When Rh2Pd3Pt3 (space group Immm) is calculated with r2SCAN meta-GGA, the magnetisation is 0.45 T and the spin polarisation at Fermi level is 1 %.
We ran r2SCAN meta-GGA on MgPd4In3 (space group I4/mmm) and found that its colour CIELAB (L*) is 74, its colour CIELAB (a*) is 19, its colour CIELAB (b*) is 14 and its colour CIELAB (C*) is 24.
We ran r2SCAN+rVV10 on Rb2Pt2Cd (space group R-3m) and found that its width of hyperbolic range is 0.00 eV and its mean interband ε2 from 800 to 2500 nm is 6.8.
When La2FeAuC (space group P4/mmm) is calculated with r2SCAN meta-GGA, the states at the Fermi level per eV per atom of its element (La 5d) is 0.75, the states at the Fermi level per eV per atom of its element (La 4f) is 0.072, the states at the Fermi level per eV per atom of its element (Fe 3d) is 0.47, the states at the Fermi level per eV per atom of its element (Au 5d) is 0.091 and the states at the Fermi level per eV per atom of its element (C 2p) is 0.060.
When BaAg8In4 (space group I4/mmm) is calculated with r2SCAN meta-GGA, the reflectance (450 nm) is 68 %, the reflectance (550 nm) is 70 %, the reflectance (633 nm) is 75 % and the reflectance (650 nm) is 76 %.
We ran r2SCAN meta-GGA on Y3Ga5SiO14 (space group P3) and found that its elastic constant (C11) is 187 GPa, its elastic constant (C12) is 119 GPa, its elastic constant (C13) is 103 GPa, its elastic constant (C33) is 313 GPa, its elastic constant (C44) is 35.5 GPa and its elastic constant (C14) is 6.9 GPa.
We ran r2SCAN meta-GGA on Sr5Pt2Ag (space group I4/mcm) and found that its resistivity times mean free path along worst axis is 36.5 ×10⁻¹⁶ Ω m².
We ran r2SCAN+rVV10 on NaTl5Br6 (space group C2/m) and found that its volume is 34 Å³/atom.